Computed values

Q: What does r2SCAN, quasi-harmonic to first order give for 2H delafossite CoAgO2?
A: The thermal expansion coefficient along the c axis at 300 K calculated with r2SCAN is 5.2 ppm/K.